Simulation summary

breyite (CaSiO₃), hydrogen at the oxygen position (site 1 of 9), 1 out of 36; GGA-PBEsol; substitution energy E_sub: 7.1 eV
Al₂Fe₃Ge (10-10) surface in P6₃/mmc, 12.6-Å-thick slab; r²SCAN; net magnetization: 1.1 μB/atom